Calculated properties

r2SCAN+rVV10 with HSE06 band edges predicts that Pnma Sb2Se3(100) on F-43m CuI(100) has an Ev(Sb2Se3) - Ev(CuI) of -0.55 eV and an Ec(Sb2Se3) - Ec(CuI) of -1.77 eV. r2SCAN+rVV10 with HSE06 band edges predicts that the orthorhombic SrSnO3(001)/orthorhombic Sr2Ta2O7(010) interface has an Ev(SrSnO3) - Ev(Sr2Ta2O7) of 0.01 eV and an Ec(SrSnO3) - Ec(Sr2Ta2O7) of -0.77 eV. r2SCAN+rVV10 with HSE06 band edges gives the cubic MgSe(100)/orthorhombic BaTiO3(100) interface an Ev(MgSe) - Ev(BaTiO3) of 1.65 eV and an Ec(MgSe) - Ec(BaTiO3) of 0.67 eV. r2SCAN+rVV10 with HSE06 band edges predicts that the cubic La2Hf2O7(110)/cubic PbSe(110) interface has an Ev(La2Hf2O7) - Ev(PbSe) of -2.47 eV. r2SCAN+rVV10 with HSE06 band edges gives the InSe(0001) (P63/mmc)/monoclinic LaNbO4(22-1) interface an Ev(InSe) - Ev(LaNbO4) of 1.99 eV and an Ec(InSe) - Ec(LaNbO4) of -2.15 eV. r2SCAN+rVV10 with dielectric-dependent hybrid r2SCAN band edges predicts that the chalcopyrite ZnSnSb2(110)/tetragonal CdZnTe2(112) [zincblende (110)] interface, fit 2 (remark: not checked against measurements) has an Ev(ZnSnSb2) - Ev(CdZnTe2) of 0.88 eV and an Ec(ZnSnSb2) - Ec(CdZnTe2) of -0.61 eV. r2SCAN+rVV10 with HSE06 band edges gives the SiC(111)B (F-43m)/cubic GaN(111)A interface, fit 3 (remark: not checked against measurements) an Ev(SiC) - Ev(GaN) of 0.05 eV and an Ec(SiC) - Ec(GaN) of -0.73 eV. Experimentally, the interface of GaN with SiC has a valence band offset of 0.48 eV (in size, (0001) face, type II, capacitance-voltage). Experimentally, the interface of SiC with GaN has a conduction band offset of 0.62 eV (in size, on 6H-SiC, type-II). r2SCAN+rVV10 with dielectric-dependent hybrid r2SCAN band edges predicts that the cubic Ge(100)/tetragonal ZnGeAs2(100) interface, fit 2 (remark: this method missed its lab check) has an Ev(Ge) - Ev(ZnGeAs2) of 0.24 eV and an Ec(Ge) - Ec(ZnGeAs2) of -0.12 eV. r2SCAN+rVV10 with HSE06 band edges predicts that the orthorhombic ThSe2(001)/hexagonal SrCuAs(11-20) interface has an Ev(ThSe2) - Ev(SrCuAs) of -1.04 eV and an Ec(ThSe2) - Ec(SrCuAs) of -0.52 eV. r2SCAN+rVV10 with HSE06 band edges gives the rhombohedral CaCN2(11-20)/tetragonal BaTiO3(110) interface an Ev(CaCN2) - Ev(BaTiO3) of 1.09 eV and an Ec(CaCN2) - Ec(BaTiO3) of 2.66 eV. r2SCAN+rVV10 with dielectric-dependent hybrid r2SCAN band edges predicts that F-43m ZnSe(110) on I-42d MgSiAs2(110), fit 2 (remark: this method missed its lab check) has an Ev(ZnSe) - Ev(MgSiAs2) of -0.63 eV and an Ec(ZnSe) - Ec(MgSiAs2) of 0.15 eV. r2SCAN+rVV10 with HSE06 band edges predicts that Fd-3m Ge(110) on Pbam Bi2Al4O9(100) has an Ev(Ge) - Ev(Bi2Al4O9) of 2.76 eV and an Ec(Ge) - Ec(Bi2Al4O9) of -0.43 eV. r2SCAN+rVV10 with HSE06 band edges predicts that Cmcm Sr3Sn2O7(100) on I-4 Cu2ZnSnSe4(100) has an Ev(Sr3Sn2O7) - Ev(Cu2ZnSnSe4) of -1.39 eV and an Ec(Sr3Sn2O7) - Ec(Cu2ZnSnSe4) of 1.98 eV. r2SCAN+rVV10 with HSE06 band edges predicts that the cubic CdSe(110)/tetragonal CdZnTe2(100) [zincblende (110)] interface, fit 2 (remark: not checked against measurements) has an Ev(CdSe) - Ev(CdZnTe2) of -0.85 eV and an Ec(CdSe) - Ec(CdZnTe2) of -0.99 eV. r2SCAN+rVV10 with HSE06 band edges predicts that F-43m ZnSe(110) on R-3c AlF3(10-14) has an Ev(ZnSe) - Ev(AlF3) of 6.42 eV and an Ec(ZnSe) - Ec(AlF3) of -1.98 eV. r2SCAN+rVV10 with HSE06 band edges gives the monoclinic Ba2ZnO3(010)/tetragonal InGaAs2(100) [zincblende (110)] interface an Ev(Ba2ZnO3) - Ev(InGaAs2) of -0.72 eV and an Ec(Ba2ZnO3) - Ec(InGaAs2) of 3.19 eV.